## CsAuO (space group Cmcm, #63)
PBEsol results
E_f: -0.84 eV/atom